When neutral-water cleavage of the Si-Si bond in SiF₃-SiF₃, a cluster model for silicon, in the aqueous phase (3 additional explicit water molecules, pure water, associative mechanism) is calculated with PBE0-D3(BJ)/SMD//B3LYP-D4 (remark: this method missed its lab check; in ωB97M-V/SMD it lies below a neighboring minimum, so is no barrier from that side), the G(TS4) − G(separated reactants) for H transfer at 25 °C is 2.7 kJ mol⁻¹.
We ran PBE0-D3(BJ)/SMD//B3LYP-D4 on the SiF₃-N(SiH₃)₂ + HF reaction in water (Si–N bond breaking, silicon nitride cluster model) (1 further explicit water, etchant at 1 mol/L, associative path) (remark: this method missed its lab check; no saddle was found, so a constrained structure stands in for it) and found that its fourth transition-state free energy with respect to infinitely separated reactants (silicon–nitrogen bond cleavage, 25 °C) is 10.0 kJ mol⁻¹.
We ran LC-ωPBE-D3(BJ)/SMD//B3LYP-D4 on the cleavage of the Si–O bond by H₃PO₄ in water for the SiF₃-OSi(OH)₃ cluster model of SiO₂ (with 6 extra explicit water molecules and 1 M etchant, via an associative route) (remark: this method missed its lab check) and found that its G(TS4) − G(separated reactants) for Si–O cleavage with H transfer at 25 °C is 39.5 kJ mol⁻¹ and its product-complex free energy at 25 °C, referenced to the free reactants is 18.2 kJ mol⁻¹.
When the aqueous cleavage of the Si-O bond of SiF3-OAl(OH)2(H2O) (a cluster model of a silicate of Al) by HF2⁻ (3 further explicit waters, etchant at 1 mol/L, associative path) is calculated with r2SCAN-D4/SMD//B3LYP-D4 (remark: this method missed its lab check; includes the metal's uptake of water; the metal may hold too few waters; forms with a further bridge, which can be much lower, were left out), the fourth transition-state free energy with respect to infinitely separated reactants (silicon–oxygen bond cleavage, 25 °C) is -20.0 kJ mol⁻¹ and the product-complex free energy at 25 °C, referenced to the free reactants is -35.5 kJ mol⁻¹.
When the aqueous cleavage of the Si-N bond of SiF3-N(SiH3)2 (a cluster model of silicon nitride) by water (6 further explicit waters, in pure water, associative path) is calculated with PBE0-D3(BJ)/SMD//B3LYP-D4 (remark: this method missed its lab check), the fourth transition-state free energy with respect to infinitely separated reactants (silicon–nitrogen bond cleavage, 25 °C) is 13.4 kJ mol⁻¹ and the product-complex free energy at 25 °C, referenced to the free reactants is -19.1 kJ mol⁻¹.
When HF₂⁻-mediated Si–Si scission of SiF₃-Si(SiH₃)₂GeH₃ (a cluster representing SiGe) in aqueous medium (with 3 extra explicit water molecules and 1 M etchant, via an associative route) is calculated with PBE0-D3(BJ)/SMD//B3LYP-D4 (remark: this method missed its lab check; in ωB97M-V/SMD it lies below a neighboring minimum, so is no barrier from that side), the G(TS4) − G(separated reactants) for H transfer at 25 °C is -3.5 kJ mol⁻¹.
We ran ωB97M-V/C-PCM//B3LYP-D4 on the SiF₃-NHSiH₃ + H₃PO₄ reaction in water (Si–N bond breaking, silicon nitride cluster model) (with 4 extra explicit water molecules and 1 M etchant, via an associative route) (remark: this method missed its lab check; in ωB97M-V/SMD it lies below a neighboring minimum, so is no barrier from that side) and found that its G(TS4) − G(separated reactants) for H transfer at 25 °C is -28.6 kJ mol⁻¹.
When the aqueous cleavage of the Si-Si bond of SiF3-Si(OH)3 (a cluster model of silicon) by HF2⁻ (3 further explicit waters, etchant at 1 mol/L, associative path) is calculated with PBE0-D3(BJ)/SMD//B3LYP-D4 (remark: this method missed its lab check), the Gibbs free energy change at 25 °C from the separated reactants to transition state 4 (in which 2 H transfers occur) is 33.7 kJ mol⁻¹ and the product-complex free energy at 25 °C, referenced to the free reactants is -158.9 kJ mol⁻¹.